- c-BAs, Al at an interstitial site, q = +1, no scattering by free electrons or holes: r²SCAN + T-matrix and Boltzmann transport (remark: this method missed its lab check on dopants that give free carriers; rough, as its electronic state depends on the k-points) n_defect for a 10% reduction in κL at 300 K 2.9e+17 cm⁻³, n_defect for a 50% reduction in κL at 300 K 3.2e+18 cm⁻³
- gas-phase dissociative electron attachment e⁻ + MoCl(NCMe)2 → Mo(NCMe)2⁻ + Cl, NCMe: acetonitrile: PBE0-D3(BJ)//ωB97X-D3(BJ) (remark: not checked against measurements) 0 K thermochemical limit for the reaction 3.58 eV
- amorphous Si3N4 with 4.3 NH2 and 4.3 NH per nm², reaction HCOOH → O2CH* + H* (by O-H scission, opening one of the surface's Si-N bonds), 1.16 nm² cell: HSE06-D3(BJ)//r²SCAN+rVV10 (remark: not checked against measurements; its edge-sharing tetrahedra may be unusually reactive; one patch of a glass that a learned potential made; the slab has a lower form) energy change of reaction from isolated reactants to adsorbed products -0.85 eV
- amorphous InGaZnO4 of low density (5.24 g/cm³), O atom (neighbours Ga at 1.91 Å (which has 4 O), In at 2.14 Å (5 O), In at 2.25 Å (6 O), In at 2.38 Å (5 O); 2.7 Å from the defect) at an O vacancy holding one H (charge +1; as H on metal; the missing O was bonded to 2 In and 1 Ga; nearest metals Ga at 1.8 Å, In at 2.3 Å, In at 2.4 Å, Ga at 3.3 Å and In at 3.4 Å): HSE06 ΔSCF on r²SCAN geometries (remark: not checked against measurements; a learned potential made the glass; without the cell's charged background, about 0.2 eV higher per unit of positive charge) O 1s core-level binding energy shift relative to the O average in the defect-free film 0.17 eV
- non-crystalline In–Ga–Zn oxide with [In]:[Ga]:[Zn] = 3:1:1, O atom (neighbours In at 2.09 Å (which has 5 O), In at 2.12 Å (5 O), In at 2.12 Å (5 O); 2.35 Å from the defect) at an O vacancy (charge 0; the missing O was bonded to 3 In and 1 Ga; nearest metals In at 1.7 Å, Ga at 1.7 Å, In at 2.6 Å, In at 2.8 Å and In at 3.5 Å): LAK with a full core hole on r²SCAN geometries (remark: such values missed their lab check; a learned potential made the glass) chemical shift of the O K absorption edge onset vs. the same atom with the defect absent -0.23 eV, defect-induced shift of the same atom's O K-edge absorption centroid -0.45 eV
- cyclo[C(CC)CCH(O)CHCHCH](ads) + O(ads) → cyclo[C(CC)CCH(O)CCHCH](ads) + OH(ads) on Mo(111): rev-vdW-DF2 breaking C-H bond distance at the TS 1.83 Å, H···O distance in the TS geometry (bond making) 1.04 Å, abs(ν_imag) at the TS, rigid slab 162 cm^-1, net charge on the adsorbate at the saddle point (Bader partitioning) -3.65 e, ZPE correction to Ea,fwd -0.10 eV
- Zr2CuSi4 in Cmcm, at the r2SCAN equilibrium geometry, lattice constants ordered c < a < b: HSE06 product of bulk resistivity and electron mean free path for current along a, with constant mean free path 16.9 ×10⁻¹⁶ Ω m², ρλ along the b axis at constant λ 51.7 ×10⁻¹⁶ Ω m², (ρ₀λ)_c, constant mean free path 20.8 ×10⁻¹⁶ Ω m², ρλ product (constant mean free path, from the direction-averaged conductivity) 23.7 ×10⁻¹⁶ Ω m²
- fragmentation of adsorbed Si2H6 into adsorbed SiH3SiH2 and one hydrogen adatom on the Si-terminated (112) face of tetragonal MoSi2 with silicon predeposited at an areal density of 16.9 atoms/nm², supercell area of 1.24 nm²: RPBE//rev-vdW-DF2 (remark: not checked against measurements; the surface itself rearranges; the layer rearranges into a lower form than its reference; the layer has a lower arrangement that the search missed) ΔE of reaction with adsorbates at infinite separation -1.25 eV
- gas-phase reaction RhCp(C2Me2)(CO) → RhCp(CO) + butyne, C2Me2: 2-butyne, butyne: 2-butyne: a collision-limit estimate on CCSD(T)//PBE0-D3(BJ) (remark: not checked against measurements; a ground state's spin is unsure) common logarithm of an upper bound on the high-pressure-limit rate constant in s⁻¹ at 200 °C -2.3, common logarithm of an upper bound on the high-pressure-limit rate constant in s⁻¹ at 300 °C 1.3, common logarithm of an upper bound on the high-pressure-limit rate constant in s⁻¹ at 400 °C 3.9
- free-standing (112) slab of tetragonal (P42/nmc) Hf0.5Zr0.5O2 with 8 cation layers, indexed on a 3.6 × 3.6 × 5.2 Å cell, Hf and Zr in alternate planes, with 1 × (3 O replaced by 2 N) on each face per 37 Å² cell: r²SCAN on r²SCAN+rVV10 geometries (remark: not checked against measurements; it may have no barrier to the lower form; only metastable) surface energy per unit area (mean of both faces, relative to the crystal and free NH3 and H2O at 0 K) 3.62 J/m^2, ΔE vs. bulk m-phase (P21/c) and free NH3 and H2O at 0 K 1151.3 meV per cation, size of the vacuum-level shift from one face to the other 0.08 eV
- Ti2N in P42/mnm, Al migration by the vacancy mechanism, on Ti's site, paired with a vacancy of Ti: optB86b-vdW on r²SCAN geometries (remark: not checked against measurements) Eb(solute–vacancy), with Eb > 0 for attraction 0.29 eV
- (101) surface of α-cristobalite SiO2 at an initial F coverage of 4.9 nm⁻² and an added HF coverage of 1.2 nm⁻², reaction HF(g) → HF(surface, split or whole), 1.63 nm² supercell: RPBE//r²SCAN+rVV10 (remark: not checked against measurements; a rebuilt layer, which a real surface needn't reach) integral reaction energy at this coverage, averaged from zero coverage -0.16 eV, average reaction energy from 0.6 per nm² to this coverage -0.07 eV
- the gas-phase reaction SnH3Me → SnH2 + CH4: CCSD(T)//PBE0-D3(BJ) (remark: not checked against measurements) reaction enthalpy at 298 K 51.1 kJ/mol
- anatase TiO2 in I41/amd, vacancy–F complex (v_{Ti}–F_{O}), charge -3, atom: O with 2 Ti at 1.80 to 1.84 Å, 2.0 Å from the defect: r²SCAN ΔSCF (remark: such values missed their lab check) O 1s BE shift vs. pristine crystal -0.46 eV, initial-state O 1s binding-energy shift with respect to the pristine crystal -0.35 eV, final-state contribution to the O 1s core-level shift relative to the perfect crystal -0.11 eV
- O vacancy with added H near the amorphous Al2O3/amorphous InGaZnO4 interface, 5.1 Å from interface 2 on the amorphous Al2O3 side: HISS (remark: one site in one model; shallow levels aren't counted; the passivant doesn't stay bonded at the defect; includes a wider rearrangement of the stack; its depth differs with its charge) q for E_VBM ≤ EF ≤ E_CBM in a-InGaZnO4 3 e
- cyclo[C(CH₃)(NCH₃)N(CH₃)SiH]* on Ir(111): RPBE//rev-vdW-DF2 (remark: the same calculation in rev-vdW-DF2 missed its lab check; a bond is so stretched that an adsorbate may be little more than its pieces; some starts fell apart, so it may be short-lived) ΔE_form (ref. CH4(g), NH3(g), SiH4(g), H2(g)) 4.70 eV
- ZrO2(-111) (monoclinic, clean surface), surface Zr atom (bonded to 6 O, and to F of the adsorbate; 0.8 Å below the adsorbate-free surface's top heavy atom; one of 2 alike) beside reacted hexafluorobutadiene (split into C4F4 (on O and Zr) and 2 × F (on Zr)), coverage 0.75 × 10¹⁴ cm⁻²: HSE06 ΔSCF on r²SCAN+rVV10 geometries (remark: its lab check passed, but had no case like this; its calibration, in a metal, may not carry over; other products may be lower; less sure for a transition metal in a compound) Zr 3d5/2 core ionization energy (relative to the vacuum level of the surface with no adsorbate, calibrated using one experimental peak) 187.02 eV
- the gas-phase ion-pair formation e⁻ + Al(SiMe3)Cl2 → Al(SiMe3)Cl⁺ (rearranged) + Cl⁻ + e⁻: PBE0-D3(BJ)//ωB97X-D3(BJ) (remark: not checked against measurements) 0 K thermochemical limit for the reaction 7.47 eV
- zinc-blende BP in F-43m, N at an interstitial site, each chemical potential set to the energy per atom of the pure element: r²SCAN with HSE06 band edges (remark: a lower state may be missing; not checked against measurements) defect formation energy at mid-gap 3.65 eV, most stable charge state with the Fermi level at midgap 1 e
- Ru(0001), with a full layer of H in fcc hollows, N atom (bonded to H, 2 C and Zr) of intact adsorbed Zr(NMe2)4, coverage 0.99 per nm²: RPBE ΔSCF on r²SCAN+rVV10 geometries (remark: its lab check passed, but had no case like this; partly dissociated, with a bond stretched by over 18%; a bond of the surface opens) EB(N 1s) (EF = 0, calibrated to one experimental line) 399.22 eV
- gas-phase reaction HfCp2Me2 + NH3 → HfCpMe2(NH2) + CpH: CCSD(T)//PBE0-D3(BJ) (remark: not checked against measurements) reaction enthalpy at 298 K 90.8 kJ/mol
- amorphous SiO2 with one OH group per six Si atoms (Si36O75H6 model), reaction Si-OH + HF → Si-F + H2O of one molecule with one Si-OH bond, for one reaction site picked to give a low-energy transition state, where O joining 1 H and 1 Si at 122° is displaced from Si bonded to 4 O, breaking a 1.62 Å bond: r²SCAN+rVV10 (remark: the glass is a bond-switching model; the highest of 2 saddles; counted from a lower form of the glass) ΔE_ZPE at the TS (vs. free gas + empty glass) 0.07 eV
- c-Si, N–Au complex (N_{Si}–Au_{Si}), charge +1, spin 1/2, about C1 symmetry, nucleus: Si with 4 Si at 2.35 to 2.36 Å, 7.84 Å from the atom with the most spin: DD-PBE0 on HSE06 geometries atomic spin population (Voronoi partitioning) 0.030 electrons
- Cu in Fm-3m, foreign In atom on the (100) crystal face, non-reconstructed (9 -1 1) slab, steps ∥ [011], 11.4 Å terraces, 7.6 Å of step per In atom: PBEsol (remark: not checked against measurements; the binding is too near zero to tell its sign) energy gain on moving from the preferred terrace site to the preferred step site (positive if more stable at the step) 0.05 eV, change in step energy per unit length on moving In from the terrace to the step -6 meV/Å, dilute-limit Boltzmann estimate of log10(best step site occupancy/best terrace site occupancy) at 25 °C 0.8, dilute-limit Boltzmann estimate of log10(best step site occupancy/best terrace site occupancy) at 200 °C 0.5, dilute-limit Boltzmann estimate of log10(best step site occupancy/best terrace site occupancy) at 400 °C 0.4
- single Mo atom adsorbed on the Rh(111) surface at a biaxial tensile strain of 3%: r²SCAN+rVV10 (remark: this method missed its lab check on metal adatoms; the slab's magnetism may be an artefact) energy of adsorption from the free atom (negative for stable adsorption) -4.854 eV
- Nb(CH3O)_ads → Nb_ads + CH3O_ads step on the Si-terminated NbSi2(10-12) surface: harmonic transition-state theory on rev-vdW-DF2 (remark: this method missed its lab check on barriers; the surface itself rearranges; a much lower path may exist; an earlier saddle may be higher) log10 of the forward rate coefficient in s⁻¹ at 200 °C -1.5, log10 of the forward rate coefficient in s⁻¹ at 300 °C 0.7, log10 of the forward rate coefficient in s⁻¹ at 400 °C 2.3, common logarithm of the rate constant of the back reaction in s⁻¹ per site, at 300 °C and unit coverages 6.8
- wurtzite GaN in P63mc, vacancy of N next to interstitial H, charge +1, spin 1/2, about Cs symmetry, nucleus: Ga with 4 N at 1.94 to 1.95 Å, 3.12 Å from the atom with the most spin, mean of 2 alike: PBEsol on HSE06 geometries (remark: this charge is never the stable one; the sign means little, as η is near 1) ⁶⁹Ga quadrupolar coupling constant CQ 5.35 MHz
- W_Si defect 1.6 Å beneath the Ni/Si-terminated (010) surface of NiSi, axis convention b < a < c: rev-vdW-DF2 (remark: a host atom moved far off its site; metastable, as a structure with a displaced host atom lies lower) vertical position of W above the clean surface's outermost atoms -1.36 Å, W displacement from the ideal lattice site 0.65 Å, W–Ni NN distance 2.38 Å, W–Si NN distance 2.42 Å, net Bader charge of W 0.39 e, largest atomic displacement in the host lattice 1.50 Å
- gas-phase dissociative ionization e⁻ + PH2(OEt) → PH(OEt)⁺ + H + 2 e⁻: CCSD(T)//ωB97X-D3(BJ) (remark: not checked against measurements) 0 K thermochemical limit for the reaction 10.98 eV
- an adlayer of atomic Al on Al-terminated NiAl(100), 1.0 nm² cell: rev-vdW-DF2 (remark: not checked against measurements) ΔEf per adsorbate at 16.1 nm^-2 vs. Al(s), mean -0.13 eV
- reaction Ta((CH3)3CNH)(NH3)* → Ta((CH3)3CNH)(NH2)* + H* on N-terminated ε-TaN(10-11): RPBE//rev-vdW-DF2 (remark: this method puts whole depositions too far uphill) ΔE of reaction with adsorbates at infinite separation -1.40 eV
- gas-phase dissociative ionization e⁻ + TiF4(NCMe) → TiF4 + MeCN⁺ + 2 e⁻, NCMe: acetonitrile: PBE0-D3(BJ)//ωB97X-D3(BJ) (remark: not checked against measurements) 0 K thermochemical limit for the reaction 12.28 eV